When Be incorporated on the Ge sublattice in argutite (GeO₂) (1-in-16 replacement) is calculated with DFT (PBEsol), the calculated widest gap near the Fermi level is 1.835 eV and the calculated gap between filled and empty levels is 0.000 eV. In experiments on undoped GeO2 (rutile, P42/mnm), the band gap is 4.68 eV.

We ran HSE06 hybrid DFT on Ru incorporated on the Sb sublattice in In₄N₂PSb (space group Amm2, no. 38) (1-in-4 replacement) and found that its density of states within about 0.4 eV of the Fermi level is 0.113 states/eV per atom.

We ran DFT (PBEsol) on a neutral Ti-on-Pb antisite (site 1 of 3) in Pb₃Hf₂TiO₉ (space group P3m1, no. 156) (supercell of 30 atoms) and found that its net spin moment of the cell is 2.001 μB and its largest spin moment on one atom is 1.233 μB.

When O incorporated on the N sublattice (site 3 of 3) in ordered In₀.₆Ga₀.₄N (space group Imm2, no. 44) (1-in-15 replacement) is calculated with r2SCAN meta-GGA, the substitution energy is -2.1 eV.

When a (0001)-oriented Pt₃Sn surface (space group P6₃/mmc, no. 194) (9.2 Å thick layer) is calculated with r2SCAN+SOC, the calculated band gap is 0.0 eV.

When a (1 1 0)-oriented Sc₃Ru₂Al surface (space group P4/mmm, no. 123) (9.1 Å thick layer) is calculated with optB88-vdW, the work function is 4.2 eV.

We ran HSE12 on Pb₃Sn₂Se₂Te₃ (space group C2/m, no. 12) and found that its calculated band gap is 0.5 eV.

When a (0 0 1)-oriented AuO surface (space group C2/c, no. 15) (7.7 Å thick layer) is calculated with DFT (PBEsol), the work function is 5.9 eV.